Compound  Symmetry  Theory  Result
perovskite CrInO3  -  r2SCAN+U shifted to the HSE06 gap  photon energy at which the direct absorption coefficient reaches 1 μm⁻¹ 3.90 eV; calculated E_onset − Eg 0.83 eV; photon energy at which the direct absorption coefficient reaches 10 μm⁻¹ 4.48 eV; linear absorption coefficient (direct transitions, 589 nm) 0.00 per μm; ideal solar cell efficiency η (thickness L = 0.5 μm, direct absorption) 0.2 %
LaAuZn  P-6m2  DFT-r2SCAN  N(EF) 0.80 per eV per atom
tetragonal Ge4K4Li2O13Ti  P4nc  DFT-r2SCAN  principal component of the electric field gradient at the germanium site -9.39 ×10²¹ V/m²; (Vxx − Vyy)/Vzz at the Ge site 0.71; magnitude of CQ(Ge) 44.5 MHz; frequency of the uppermost Ge NQR line 7.10 MHz
RaAgF4  I4/mcm  DFT-r2SCAN  Ag spin moment magnitude (with SOC) 0.56 Bohr magnetons